| crystal | space group | system | theory | remark | result |
|---|---|---|---|---|---|
| 4H-SiC | P63mc | Al on Si's site next to interstitial C, 4H polytype, charge +1, on the Si site with 4 C at 1.89 to 1.90 Å and the C site with 4 Si at 1.89 Å, atom: Si with 4 C at 1.84 to 1.88 Å, 2.6 Å from the defect | PBEsol ΔSCF on r2SCAN geometries | such values missed their lab check; the frozen core may make Si's shifts 10 to 20% too large | Si 2p core-level shift relative to the same site in the perfect crystal 0.76 eV; Si 2p binding energy minus its site-averaged value in the defect-free lattice 0.78 eV |
| fully strained Si0.75Ge0.25 on Si(001) | - | Si atom (bonded to 1 H at 1.68 Å, 3 Si at 2.33 to 2.34 Å and 1 Ge at 2.57 Å; bonded to the added H; 7.8 Å into the Si0.75Ge0.25 from the other interface) at interstitial H (charge -1; 7.8 Å into the Si0.75Ge0.25 from the interface) in a stack | PBEsol ΔSCF on HSE06 geometries | atoms' shifts narrowly missed their lab check; one small model of the interface; the frozen core made Si's shifts 12% too large in test molecules | EB(Si 2p) − ⟨EB⟩(Si 2p inside defect-free Si0.75Ge0.25) -0.37 eV; initial-state term of the Si 2p XPS chemical shift, measured from the mean peak position within the Si0.75Ge0.25 layer of the defect-free model -0.40 eV; core-hole relaxation part of the Si 2p chemical shift with respect to the mean line inside the defect-free Si0.75Ge0.25 0.03 eV |